Simulation summary

PBEsol+U run on copper yttrium aluminum oxide (Cu3YAl2O6) (space group C2/m) (remark: doubtful: it includes the strain energy of another functional's geometry) finished: mixing energy relative to CuAlO2 and CuYO2 in the R-3m structure = 74.38 meV/atom